Ni5 V1 [P-62m] was studied in r²SCAN, where its atomic volume equals 10.7 Å³/atom. TiGe [P213] was studied in HSE12, where its calculated band gap equals 0.00 eV. Within r2SCAN+D4, Cd1 Mg2 O3 [C2/c] is found to have a calculated band gap of 2.22 eV. CaLaIrIn [Amm2] was studied in PET-MAD-S 1.6 (machine-learned potential), where its modulus of rigidity (Hill average) equals 24.60 GPa, its modulus of elasticity (Hill average) equals 63.99 GPa, its Poisson's ratio (Hill) equals 0.300, its aggregate compressional wave velocity VP equals 3.393 km/s, its transverse elastic wave velocity in the polycrystal equals 1.812 km/s and its elastic Debye temperature θD equals 201.1 K.